Simulation summary

Task: estimate the r²SCAN result for MgTiZn2 [P4/mmm, #123].
Answer: electronic density of states near the Fermi level (within about 0.4 eV) 0.527 states/eV per atom